hybrid DFT (HSE06) gives Sr3MoO6 (C2/m, monoclinic) (-1.5% uniaxial strain along [010]) a distance from molybdenum to the furthest atom in its first coordination sphere of 1.920 Å and a mean strain normal to the load axis of 0.419 %.
r²SCAN+D3(BJ) predicts that NbWMoSe6 (Cm, monoclinic) (-1% biaxial strain in the (010) plane) has a distance from molybdenum to the furthest atom in its first coordination sphere of 2.536 Å and a strain along the (010) plane normal of 0.329 %.
DFT (r2SCAN) gives B19 MoRh (Pmma, orthorhombic) a distance from molybdenum to the furthest atom in its first coordination sphere of 2.778 Å.
DFT (r2SCAN) predicts that NbW3Mo (Fmm2, orthorhombic) (+3% uniaxial strain along [010]) has a distance from molybdenum to the furthest atom in its first coordination sphere of 2.810 Å and a mean strain normal to the load axis of -0.882 %.
DFT (r2SCAN) predicts that molybdenum diphosphide (Cmc21, orthorhombic) (at 3 GPa) has a distance from molybdenum to the furthest atom in its first coordination sphere of 2.492 Å and a volume change of -1.596 %.
r²SCAN+D3(BJ) predicts that MoSeTe (Pm, monoclinic) (-1.5% biaxial strain in the (001) plane) has a distance from molybdenum to the furthest atom in its first coordination sphere of 2.841 Å and a strain along the (001) plane normal of 1.744 %.
r²SCAN+D3(BJ) gives Ta3MoSe8 (Imm2, orthorhombic) a distance from molybdenum to the furthest atom in its first coordination sphere of 2.554 Å.
DFT (r2SCAN) predicts that Ca3MgMo4O16 (C2, monoclinic) (remark: doubtful: a label or description may not fit the structure that was computed) has a distance from molybdenum to the furthest atom in its first coordination sphere of 2.134 Å.
DFT (r2SCAN) gives MoRuCo (Amm2, orthorhombic) (+1% biaxial strain in the (001) plane) a distance from molybdenum to the furthest atom in its first coordination sphere of 2.861 Å and a strain along the (001) plane normal of -0.791 %.
DFT (r2SCAN) gives TiNbMo3Al3 (Pmm2, orthorhombic) a distance from molybdenum to the furthest atom in its first coordination sphere of 3.382 Å.
DFT-PBEsol predicts that Mo2Ag3Co3 (Amm2, orthorhombic) (-3% uniaxial strain along [010]) has a distance from molybdenum to the furthest atom in its first coordination sphere of 2.876 Å and a mean strain normal to the load axis of 1.142 %.
DFT (r2SCAN) gives V7Mo2 (C2/m, monoclinic) (+2.25% biaxial strain in the (100) plane) a distance from molybdenum to the furthest atom in its first coordination sphere of 2.650 Å and a strain along the (100) plane normal of -2.152 %.
DFT (r2SCAN) gives MoPt2 (Immm) (+2% biaxial strain in the (010) plane) a distance from molybdenum to the furthest atom in its first coordination sphere of 2.861 Å and a strain along the (010) plane normal of -2.033 %.
DFT (r2SCAN) predicts that MnP-type molybdenum monoarsenide has a distance from molybdenum to the furthest atom in its first coordination sphere of 2.685 Å.
DFT (r2SCAN) predicts that HfZrMo4O16 (Pm) (+1.6% biaxial strain in the (001) plane) has a distance from molybdenum to the furthest atom in its first coordination sphere of 1.813 Å and a strain along the (001) plane normal of -1.045 %.
DFT (r2SCAN) gives NbW2Mo4 (C2/m, monoclinic) (at 12 GPa) a distance from molybdenum to the furthest atom in its first coordination sphere of 2.753 Å and a volume change of -3.995 %.
DFT (r2SCAN) predicts that V6Cr2Mo3In (Immm) (at 6 GPa) has a distance from molybdenum to the furthest atom in its first coordination sphere of 3.029 Å and a volume change of -2.647 %.
DFT (r2SCAN) gives MoIr2Co (Ama2) (+1% uniaxial strain along [100]) a distance from molybdenum to the furthest atom in its first coordination sphere of 2.762 Å and a mean strain normal to the load axis of -0.238 %.
DFT (r2SCAN) predicts that Ta2MoWSi2C6 (Cm, monoclinic) (+1.2% biaxial strain in the (001) plane) has a distance from molybdenum to the furthest atom in its first coordination sphere of 2.151 Å and a strain along the (001) plane normal of -1.053 %.